Computed values

| formula | system | theory | remark | magnitude of the vacuum-level offset between the two faces [eV] |
|---|---|---|---|---|
| isolated slab with 6 metal-atom layers built from bulk P21/c ZrO2 in the (010) orientation | with 1 HCl taken up on each face per 27 Å² cell | LDA on r2SCAN+rVV10 geometries | not checked against measurements; sensitive to the arrangement of H | 0.00 |
| free-standing (010) slab of antipolar orthorhombic (Pbca) Hf0.5Zr0.5O2 with 6 cation layers | indexed on a 10.0 × 5.2 × 5.1 Å cell, Hf and Zr in alternate planes, with 2 H2O taken up on each face per 51 Å² cell | r2SCAN on r2SCAN+rVV10 geometries | not checked against measurements; sensitive to the arrangement of H | 0.26 |